compound; symmetry; case; theory; remark; result
ordered In₀.₇₅Ga₀.₂₅As₀.₂₅P₀.₇₅; No. 160; -; r2SCAN meta-GGA; without LO-TO splitting; top zone-centre optical mode 358 1/cm
InRhRuHf; No. 216; -; WC; -; V/N 16.4 Å^3/atom
Mo₄W₂TaHf; No. 123; -; r2SCAN meta-GGA; -; "ρ_calc 14.04 g/cc; average nearest-neighbour interatomic distance 2.767 Å; cell parameter a 4.526 Å; c lattice constant 6.411 Å; avg. NN distance at the Hf site (8 neighbors) 2.786 Å"
Fe₂SrS₄; No. 87; -; HSE06 hybrid DFT; -; E_form -1.08 eV per atom
Rh2CdHg3; Cmmm; -1.5% uniaxial strain along [010]; HISS+SOC; -; V/N 17.6 Å^3/atom
ordered Ge₀.₅Si₀.₅C; No. 187; under uniaxial strain of -1% in the [112̄0] direction; r2SCAN+D3(BJ); -; computed smallest direct gap 1.947 eV
ordered TiIn₀.₂Al₀.₈; No. 123; -; r2SCAN+rVV10; doubtful: it includes the strain energy of another functional's geometry; E_form -0.42 eV per atom
CuSb₂; No. 58; -; GGA-PBEsol; -; electronic density of states near the Fermi level (within about 0.4 eV) 0.467 states/eV per atom